Relaxed structures from a DFT study of Cl on Se's site next to O on Se's site in WSe2 (P63/mmc); 2H polytype, at the measured lattice

They can include metastable forms, forms that only their symmetry keeps from distorting, and reference structures, such as a clean host or a free molecule. Many lattices were held, and may come from another functional. Learned potentials proposed many of the starting structures, and made any amorphous part.

A supercell with the defect (1 Cl, 1 O, 78 Se and 40 W atoms, net moment 1 μB), relaxed in r2SCAN:
120
Lattice="6.564 -11.3692 0 3.282 0 12.96 -11.487 -8.5269 0" pbc="T T T"
Se -3.293 -18.951 1.569
Se -4.934 -16.111 1.572
Se -1.649 -16.108 1.573
Se -6.574 -13.267 1.572
Se -3.29 -13.266 1.572
Se -0.006 -13.266 1.577
Se 3.274 -13.269 1.585
Se -8.214 -10.426 1.57
Se -4.932 -10.423 1.572
Se -1.647 -10.423 1.576
Se 1.635 -10.426 1.58
Se 4.914 -10.429 1.58
Se -6.572 -7.581 1.573
Se -3.288 -7.581 1.576
Se -0.008 -7.583 1.579
Se 3.272 -7.586 1.577
Se -4.929 -4.739 1.578
Se -1.649 -4.741 1.581
Se 1.632 -4.743 1.578
Se -0.01 -1.902 1.579
W -4.93 -18.006 3.241
W -1.652 -18.005 3.238
W -6.573 -15.161 3.24
W -3.292 -15.161 3.238
W -0.009 -15.162 3.242
W -8.213 -12.317 3.24
W -4.933 -12.319 3.238
W -1.65 -12.319 3.241
W 1.634 -12.32 3.249
W 4.918 -12.322 3.25
W -9.854 -9.477 3.235
W -6.575 -9.477 3.238
W -3.291 -9.477 3.241
W -0.007 -9.477 3.245
W 3.276 -9.479 3.246
W -4.931 -6.636 3.242
W -1.648 -6.636 3.247
W 1.634 -6.636 3.245
W -3.289 -3.794 3.248
W -0.006 -3.793 3.246
Se -3.289 -18.957 4.906
Se -4.931 -16.109 4.905
Se -1.653 -16.11 4.905
Se -6.573 -13.264 4.906
Se -3.293 -13.267 4.905
Se -0.011 -13.269 4.91
Se 3.276 -13.269 4.916
Se -8.218 -10.42 4.906
Se -4.936 -10.424 4.905
Se -1.652 -10.426 4.908
Se 1.635 -10.425 4.913
Se 4.92 -10.425 4.913
Se -6.576 -7.584 4.905
Se -3.292 -7.585 4.91
Se -0.006 -7.583 4.913
Se 3.278 -7.582 4.91
Se -4.934 -4.743 4.91
Se -1.646 -4.741 4.914
Se 1.637 -4.739 4.911
Se 0.003 -1.896 4.912
Se -1.662 -18.036 8.025
Se -3.275 -15.156 8.033
Se 0.006 -15.165 8.037
Se 3.303 -15.153 8.047
Se -4.927 -12.303 8.043
Se -1.627 -12.31 8.037
Se 1.677 -12.315 8.044
Se -3.291 -9.466 8.043
Se 0.018 -9.464 8.045
Se 6.605 -9.507 8.028
Se -1.624 -6.612 8.047
Se 4.934 -6.619 8.043
Se 5.028 -12.335 8.075
Se -6.649 -9.493 8.072
Se 3.32 -9.48 8.055
Se -4.936 -6.643 8.051
Se 1.66 -6.604 8.056
Se 0.044 -3.706 8.075
Se 3.263 -3.708 8.073
O 1.654 -0.923 8.79
W -1.642 -16.116 9.699
W 1.647 -16.107 9.706
W -3.273 -13.257 9.701
W 0.017 -13.265 9.701
W 3.317 -13.266 9.716
W 8.215 -10.472 9.687
W -4.935 -10.416 9.714
W -1.633 -10.414 9.703
W 1.662 -10.419 9.709
W 4.974 -10.433 9.721
W -6.593 -7.592 9.718
W -3.275 -7.571 9.708
W 0.015 -7.567 9.711
W 3.303 -7.572 9.712
W 6.583 -7.584 9.701
W -1.619 -4.718 9.718
W 1.655 -4.706 9.735
W 4.927 -4.721 9.716
W 0.106 -1.856 9.788
W 3.2 -1.86 9.787
Se -1.676 -18.011 11.372
Se -3.271 -15.152 11.364
Se 0.001 -15.163 11.367
Se 3.287 -15.161 11.378
Se -4.908 -12.311 11.374
Se -1.626 -12.312 11.366
Se 1.66 -12.318 11.371
Se 4.952 -12.328 11.395
Se -6.571 -9.483 11.394
Se -3.276 -9.468 11.371
Se 0.014 -9.47 11.371
Se 3.312 -9.476 11.373
Se 6.621 -9.483 11.374
Se -4.93 -6.635 11.37
Se -1.631 -6.625 11.375
Se 1.659 -6.627 11.382
Se 4.947 -6.631 11.374
Se 0.004 -3.779 11.406
Se 3.306 -3.783 11.407
Cl 1.653 -1.049 11.582

A supercell with the defect (1 Cl, 1 O, 46 Se and 24 W atoms, net moment 1 μB), relaxed in r2SCAN:
72
Lattice="-9.846 5.6846 0 -9.846 -5.6846 0 3.282 0 12.96" pbc="T T T"
Se -8.196 -4.739 1.579
Se -13.117 -1.9 1.582
Se -9.836 -1.9 1.582
Se -6.554 -1.899 1.585
Se -3.274 -1.9 1.59
Se -14.758 0.943 1.583
Se -11.478 0.943 1.584
Se -8.195 0.943 1.582
Se -4.91 0.942 1.582
Se -1.631 0.941 1.587
Se -9.835 3.784 1.584
Se -6.552 3.783 1.577
W -9.833 -3.795 3.25
W -6.554 -3.796 3.249
W -14.759 -0.953 3.247
W -11.475 -0.951 3.25
W -8.194 -0.95 3.249
W -9.833 1.892 3.25
W -6.552 1.893 3.248
W -8.191 4.733 3.242
W -1.627 -0.954 3.253
W -4.912 -0.95 3.253
W -13.116 1.889 3.252
W -3.27 1.891 3.251
Se -8.195 -4.749 4.915
Se -13.12 -1.899 4.916
Se -9.835 -1.899 4.915
Se -6.555 -1.9 4.916
Se -3.271 -1.9 4.919
Se -14.76 0.94 4.915
Se -11.475 0.943 4.916
Se -8.193 0.945 4.915
Se -4.914 0.947 4.917
Se -1.629 0.942 4.917
Se -9.826 3.788 4.916
Se -6.558 3.789 4.914
Se -9.835 -3.811 8.012
Se -6.59 -3.812 8.018
Se -11.504 -0.935 8.038
Se -8.213 -0.915 8.043
Se -4.921 -0.934 8.038
Se -14.864 -0.966 8.075
Se -1.561 -0.965 8.071
Se -13.147 1.892 8.053
Se -3.276 1.893 8.052
Se -9.825 1.986 8.074
Se -6.593 1.981 8.069
O -8.208 4.77 8.79
W -8.22 -4.774 9.662
W -13.145 -1.893 9.711
W -9.854 -1.895 9.694
W -6.576 -1.894 9.695
W -3.278 -1.891 9.708
W -14.806 0.94 9.716
W -1.613 0.938 9.713
W -11.491 0.96 9.711
W -8.21 0.983 9.725
W -4.932 0.96 9.711
W -9.758 3.841 9.789
W -6.661 3.824 9.785
Se -9.807 -3.798 11.362
Se -6.622 -3.802 11.358
Se -14.785 -0.958 11.388
Se -1.636 -0.954 11.389
Se -11.489 -0.949 11.367
Se -8.212 -0.94 11.361
Se -4.932 -0.948 11.366
Se -13.148 1.895 11.368
Se -9.865 1.905 11.393
Se -6.553 1.899 11.399
Se -3.268 1.892 11.37
Cl -8.204 4.599 11.597

A supercell with the defect (1 Cl, 1 O, 46 Se and 24 W atoms, net moment 1 μB), relaxed in HSE06:
72
Lattice="-9.846 5.6846 0 -9.846 -5.6846 0 3.282 0 12.96" pbc="T T T"
Se -8.196 -4.741 1.593
Se -13.116 -1.902 1.596
Se -9.836 -1.902 1.596
Se -6.554 -1.901 1.597
Se -3.274 -1.902 1.603
Se -14.759 0.941 1.596
Se -11.477 0.941 1.596
Se -8.194 0.941 1.596
Se -4.91 0.94 1.596
Se -1.63 0.94 1.599
Se -9.835 3.782 1.598
Se -6.552 3.782 1.591
W -6.554 -3.797 3.25
W -14.758 -0.955 3.248
W -8.193 -0.952 3.249
W -9.833 1.89 3.25
W -6.552 1.891 3.248
W -8.191 4.732 3.243
W -9.833 -3.797 3.251
W -11.475 -0.952 3.25
W -4.912 -0.953 3.253
W -1.628 -0.955 3.253
W -13.116 1.887 3.251
W -3.269 1.889 3.251
Se -8.194 -4.75 4.903
Se -13.119 -1.9 4.903
Se -9.835 -1.9 4.902
Se -6.555 -1.902 4.904
Se -3.271 -1.903 4.906
Se -14.76 0.939 4.902
Se -11.474 0.942 4.904
Se -8.193 0.944 4.903
Se -4.914 0.944 4.904
Se -1.628 0.939 4.905
Se -9.828 3.787 4.902
Se -6.556 3.786 4.902
Se -9.846 -3.805 8.023
Se -6.579 -3.804 8.026
Se -14.862 -0.964 8.091
Se -1.566 -0.964 8.086
Se -11.506 -0.933 8.052
Se -8.213 -0.913 8.054
Se -4.92 -0.93 8.051
Se -13.145 1.895 8.063
Se -3.278 1.897 8.064
Se -9.826 1.988 8.089
Se -6.591 1.984 8.087
O -8.209 4.775 8.799
W -8.216 -4.769 9.648
W -13.145 -1.892 9.714
W -9.853 -1.89 9.693
W -6.575 -1.889 9.693
W -3.28 -1.891 9.71
W -14.797 0.942 9.717
W -1.623 0.938 9.715
W -11.493 0.963 9.711
W -8.211 0.982 9.724
W -4.928 0.963 9.713
W -9.76 3.846 9.79
W -6.662 3.834 9.789
Se -9.803 -3.801 11.341
Se -6.623 -3.802 11.34
Se -8.212 -0.94 11.349
Se -14.783 -0.953 11.377
Se -1.639 -0.952 11.377
Se -11.488 -0.947 11.355
Se -4.934 -0.947 11.353
Se -13.146 1.897 11.36
Se -9.867 1.905 11.378
Se -6.553 1.901 11.383
Se -3.271 1.894 11.362
Cl -8.207 4.566 11.587

A supercell with the defect (1 Cl, 1 O, 46 Se and 24 W atoms, net moment 1 μB), relaxed in PBEsol:
72
Lattice="-9.846 5.6846 0 -9.846 -5.6846 0 3.282 0 12.96" pbc="T T T"
Se -8.194 -4.737 1.569
Se -13.115 -1.898 1.576
Se -9.831 -1.897 1.575
Se -6.551 -1.897 1.579
Se -3.271 -1.898 1.584
Se -14.754 0.945 1.576
Se -11.475 0.944 1.576
Se -8.192 0.944 1.577
Se -4.907 0.944 1.576
Se -1.628 0.944 1.582
Se -9.835 3.787 1.574
Se -6.548 3.784 1.57
W -9.829 -3.791 3.247
W -6.551 -3.795 3.245
W -14.756 -0.951 3.245
W -11.471 -0.952 3.247
W -8.191 -0.95 3.248
W -13.114 1.891 3.25
W -9.831 1.895 3.245
W -6.547 1.893 3.247
W -3.268 1.893 3.249
W -8.189 4.736 3.236
W -1.624 -0.951 3.251
W -4.909 -0.947 3.25
Se -8.192 -4.746 4.913
Se -13.117 -1.897 4.918
Se -9.832 -1.898 4.919
Se -6.552 -1.901 4.917
Se -3.27 -1.899 4.919
Se -14.759 0.943 4.917
Se -11.472 0.944 4.917
Se -8.192 0.947 4.915
Se -4.911 0.948 4.92
Se -1.624 0.945 4.918
Se -9.825 3.791 4.913
Se -6.555 3.79 4.914
Se -14.817 -0.965 8.026
Se -4.931 -0.952 8.036
Se -11.488 -0.946 8.035
Se -6.578 1.945 8.032
Se -3.267 1.883 8.043
Se -9.8 -3.838 8.062
Se -6.635 -3.849 8.071
Se -1.575 -0.963 8.065
Se -8.212 -0.926 8.055
Se -13.154 1.889 8.055
Se -9.838 1.98 8.071
O -8.197 4.733 8.782
W -13.142 -1.899 9.702
W -9.853 -1.901 9.715
W -6.576 -1.902 9.712
W -3.285 -1.888 9.713
W -14.806 0.916 9.718
W -1.619 0.933 9.726
W -11.494 0.952 9.71
W -8.208 0.993 9.718
W -4.929 0.952 9.701
W -6.623 3.831 9.695
W -8.242 -4.834 9.779
W -9.778 3.863 9.779
Se -9.846 -3.776 11.407
Se -6.593 -3.794 11.39
Se -14.803 -0.98 11.38
Se -1.652 -0.957 11.403
Se -11.502 -0.948 11.377
Se -8.209 -0.925 11.372
Se -4.934 -0.938 11.377
Se -13.15 1.886 11.37
Se -9.865 1.919 11.389
Se -6.553 1.94 11.371
Se -3.28 1.891 11.375
Cl -8.29 4.785 11.549

A supercell with the defect (1 Cl, 1 O, 46 Se and 24 W atoms, net moment 1 μB), relaxed in RPBE:
72
Lattice="-9.846 5.6846 0 -9.846 -5.6846 0 3.282 0 12.96" pbc="T T T"
Se -8.197 -4.734 1.557
Se -13.118 -1.893 1.561
Se -9.836 -1.893 1.561
Se -6.554 -1.894 1.563
Se -3.273 -1.893 1.57
Se -14.758 0.949 1.563
Se -4.91 0.95 1.561
Se -1.632 0.947 1.566
Se -11.478 0.95 1.561
Se -8.195 0.95 1.561
Se -9.835 3.791 1.564
Se -6.553 3.79 1.557
W -8.191 4.74 3.246
W -9.832 -3.789 3.253
W -6.555 -3.79 3.252
W -14.759 -0.947 3.251
W -11.475 -0.944 3.252
W -8.193 -0.944 3.251
W -4.911 -0.942 3.255
W -1.626 -0.947 3.258
W -13.115 1.896 3.254
W -9.833 1.899 3.253
W -6.551 1.901 3.251
W -3.27 1.898 3.254
Se -8.195 -4.743 4.944
Se -13.119 -1.892 4.943
Se -9.835 -1.892 4.941
Se -6.555 -1.893 4.942
Se -3.272 -1.894 4.945
Se -14.76 0.948 4.941
Se -1.628 0.949 4.944
Se -11.474 0.951 4.943
Se -8.194 0.952 4.942
Se -4.914 0.953 4.944
Se -9.825 3.796 4.945
Se -6.558 3.795 4.944
Se -9.825 -3.814 7.991
Se -6.598 -3.816 8
Se -14.859 -0.975 8.047
Se -1.567 -0.972 8.042
Se -11.502 -0.944 8.011
Se -8.212 -0.922 8.02
Se -4.922 -0.94 8.013
Se -13.148 1.885 8.028
Se -3.276 1.886 8.027
Se -9.828 1.972 8.048
Se -6.589 1.965 8.038
O -8.207 4.757 8.747
W -8.226 -4.786 9.672
W -13.142 -1.898 9.708
W -9.855 -1.901 9.696
W -6.575 -1.899 9.695
W -3.28 -1.895 9.705
W -14.811 0.936 9.712
W -11.491 0.949 9.708
W -1.607 0.935 9.708
W -8.208 0.976 9.724
W -4.936 0.953 9.71
W -9.76 3.834 9.779
W -6.659 3.807 9.773
Se -9.812 -3.8 11.391
Se -6.62 -3.805 11.382
Se -14.785 -0.967 11.404
Se -11.491 -0.955 11.393
Se -4.931 -0.953 11.39
Se -1.638 -0.959 11.408
Se -8.212 -0.945 11.386
Se -13.149 1.888 11.386
Se -9.867 1.899 11.413
Se -6.554 1.893 11.425
Se -3.266 1.885 11.39
Cl -8.203 4.612 11.588
